CaPt3O6 (Immm)
functional: Boltzmann equation in r2SCAN
Wigner coherence term as a fraction of the total lattice thermal conductivity at 300 K (r2SCAN, Boltzmann transport): 1.14 %
average frequency-normalised phonon linewidth at 300 K (Boltzmann transport, r2SCAN): 0.87 %